DFT results

Be2CaAs2 [No. 164], electrons / r2SCAN with spin–orbit coupling (remark: The undoped crystal's own electrons and holes change the coefficient by 10 μV/K or more up to 10¹⁸ per cm³ at 900 K, and the second set's often at heavier doping and lower temperature too. Those values hang on the gap, and on giving electrons and holes the same relaxation time. r2SCAN usually makes a gap too narrow. HSE06 gives these bands a gap of 1.14 eV) / Seebeck coefficient α for a doping density of 1e+18/cm³ at 300 K -604 μV K⁻¹ / Seebeck coefficient α for a doping density of 1e+19/cm³ at 300 K -406 μV K⁻¹ / Seebeck coefficient α for a doping density of 1e+20/cm³ at 300 K -213 μV K⁻¹ / Seebeck coefficient α for a doping density of 1e+21/cm³ at 300 K -55 μV K⁻¹
PtMgTeO6 [No. 163] / r2SCAN / mean phonon frequency ⟨ω⟩ for Mg atoms 261 cm^-1 / mean phonon frequency ⟨ω⟩ for Pt atoms 208 cm^-1 / mean phonon frequency ⟨ω⟩ for Te atoms 256 cm^-1 / mean phonon frequency ⟨ω⟩ for O atoms 498 cm^-1